Calculated properties

| Formula | Space group | Case | Functional | Remark | Result |
|---|---|---|---|---|---|
| cubic SrTiO3 | Pm-3m | Na on Ti's site | HSE06 hybrid DFT | the host's gap is unsure | transition level ε(+1/-3) measured from the VBM 0.92 eV; transition level ε(+1/-3) measured down from the CBM 2.41 eV |
| wurtzite zinc monoxide | P6₃mc, hexagonal | vacancy–In complex (V_O–In_Zn), total spin moment of 0 μB in the +3 charge state and 1 μB in the +2 charge state, with a metastable structure in the +2 charge state | r2SCAN meta-GGA | one charge is never the lowest (negative U); the pair isn't bound at some charges; one charge would lose its carrier to a band; this method missed its lab check | transition level ε(+3/+2) measured from the VBM -0.01 eV; transition level ε(+3/+2) measured down from the CBM 1.27 eV |
| ordered Ga₀.₇₅Al₀.₂₅P | P-43m, cubic | Ba substitutional on Ga (Ba_Ga), alloy with ordered site occupancies | G0W0@r²SCAN + r²SCAN relaxation energies | not converged with the cell's size; not checked against measurements | transition level ε(+1/0) measured from the VBM 0.43 eV; transition level ε(0/-1) measured from the VBM 1.12 eV |
| ordered Ga0.875Al0.125As | F-43m | substitutional Bi impurity at the Al site, ordered alloy | HSE06 hybrid DFT | spin-orbit coupling matters here, and is left out | transition level ε(+2/+1) measured from the VBM 0.41 eV; transition level ε(+2/+1) measured down from the CBM 1.07 eV; transition level ε(+1/0) measured from the VBM 0.92 eV; transition level ε(+1/0) measured down from the CBM 0.57 eV |
| alpha-quartz SiO2 | P3221 | vacancy of O next to a vacancy of O, net spin 1 μB at charge +1 and 0 μB at charge 0, in a metastable form at charge 0 | HISS | one charge is never the lowest (negative U); this method missed its lab check | transition level ε(+1/0) measured from the VBM 6.07 eV; transition level ε(+1/0) measured down from the CBM 2.91 eV |
| zinc blende aluminum phosphide | F-43m | Bi substitutional on Al | HSE06 hybrid DFT | spin-orbit coupling matters here, and is left out | transition level ε(+2/+1) measured from the VBM 0.74 eV; transition level ε(+2/+1) measured down from the CBM 1.55 eV; transition level ε(+1/0) measured from the VBM 1.33 eV; transition level ε(+1/0) measured down from the CBM 0.95 eV |
| zinc-blende gallium monoarsenide | F-43m, cubic | Ga-on-As antisite defect (Ga_As), lowest formation energy configuration for each q | HSE06 hybrid DFT | - | transition level ε(-1/-2) measured from the VBM 0.74 eV; pressure coefficient of the (-1/-2) transition level relative to the valence band maximum 8 meV/GPa; pressure coefficient of the depth of the (-1/-2) charge transition level below the conduction band edge 109 meV/GPa |
| rutile tin(IV) oxide | P4₂/mnm, tetragonal | Fe substitutional on Sn (Fe_Sn), lowest formation energy configuration for each q | r2SCAN meta-GGA | not checked against measurements | transition level ε(+1/0) measured from the VBM 0.47 eV; pressure coefficient of the (+1/0) transition level relative to the valence band maximum 28 meV/GPa; pressure coefficient of the depth of the (+1/0) charge transition level below the conduction band edge 26 meV/GPa |
| monoclinic hafnium(IV) oxide | - | vacancy–Ca complex (V_O–Ca_Hf), 3-coordinate O site, mean O–Hf bond length 2.08 Å, spin-only moments 1 μB (charge +1) and 0 μB (charge 0) | HSE06 hybrid DFT | one charge is never the lowest (negative U) | transition level ε(+1/0) measured from the VBM 0.57 eV; transition level ε(+1/0) measured down from the CBM 5.15 eV |
| YAG (yttrium aluminium garnet) | - | Rh substitutional on Y (Rh_Y) | DD-RSH-CAM | less sure for a partly filled d or f shell; the host's gap may be too wide | transition level ε(+2/+1) measured from the VBM 1.72 eV; transition level ε(+2/+1) measured down from the CBM 6.36 eV; transition level ε(+1/0) measured from the VBM 2.51 eV; transition level ε(+1/0) measured down from the CBM 5.57 eV; transition level ε(0/-1) measured from the VBM 3.43 eV; transition level ε(0/-1) measured down from the CBM 4.65 eV |
| wurtzite aluminium nitride | - | Mg–Ca complex (Mg_Al–Ca_Al), lowest formation energy configuration for each q | DD-r²SCAN | the spin is unsure; its two charges lie on unlike sites or axes; not checked against measurements | transition level ε(+1/0) measured from the VBM 0.90 eV; pressure coefficient of the (+1/0) transition level relative to the valence band maximum -1 meV/GPa; pressure coefficient of the depth of the (+1/0) charge transition level below the conduction band edge 44 meV/GPa |
| zinc-blende boron monophosphide | F-43m, cubic | Pd substitutional on B (Pd_B) | G0W0@r²SCAN + r²SCAN relaxation energies | less sure for a partly filled d or f shell; not converged with the cell's size; not checked against measurements | transition level ε(+1/0) measured from the VBM 0.75 eV; transition level ε(0/-1) measured from the VBM 1.63 eV |
| ordered PbZr₀.₅Ti₀.₅O₃ | R3m, rhombohedral | Rh substitutional on Pb (Rh_Pb), lattice site of multiplicity 3 and Wyckoff letter a, bonded to 9 O, bond lengths averaging 2.77 Å | HSE06 hybrid DFT | less sure for a partly filled d or f shell; a charge may not be stable; the host's gap is unsure | transition level ε(+4/+3) measured from the VBM 0.34 eV; transition level ε(+4/+3) measured down from the CBM 3.58 eV; transition level ε(+3/+2) measured from the VBM 0.42 eV; transition level ε(+3/+2) measured down from the CBM 3.50 eV; transition level ε(+2/+1) measured from the VBM 0.46 eV; transition level ε(+2/+1) measured down from the CBM 3.46 eV |
| diamond cubic Si | Fd-3m | C on Si's site next to Zn on Si's site, in its lowest form at each charge | DD-r²SCAN | - | transition level ε(-1/-2) measured from the VBM 0.65 eV; pressure coefficient of the (-1/-2) transition level relative to the valence band maximum -4 meV/GPa; pressure coefficient of the depth of the (-1/-2) charge transition level below the conduction band edge -13 meV/GPa |
| trigonal lithium metaniobate | - | Br substitutional on O (Br_O) | HSE06 hybrid DFT | an unsure finite-size correction; a lower state may be missing; the host's gap is unsure; this method missed its lab check | transition level ε(+7/+5) measured from the VBM 1.21 eV; transition level ε(+7/+5) measured down from the CBM 3.92 eV |
| ordered Sc₀.₁₂₅Al₀.₈₇₅N | Cm, monoclinic | Pt substitutional on Al (Pt_Al), ordered alloy, Wyckoff position 2a, coordinated by 4 N at an average distance of 1.91 Å | DD-RSH-CAM | spin-orbit coupling matters here, and is left out; less sure for a partly filled d or f shell; a charge may not be stable; the carriers may be the host's own | transition level ε(+3/+2) measured from the VBM 0.27 eV; transition level ε(+3/+2) measured down from the CBM 5.74 eV |